Simulation summary

1. I-covered Nb(110) at a coverage of 3.3 I atoms/nm², starting from the clean surface, 0.92 nm^2 surface supercell: r2SCAN+rVV10 (remark: from a provisional projection) average back-bond ICOHP to Nb before surface modification (bonds that stay intact, surface Nb that receives 1 added I) -2.13 eV, mean ICOHP of the intact Nb–Nb back bonds after modification, for surface Nb bonded to 1 added I -2.04 eV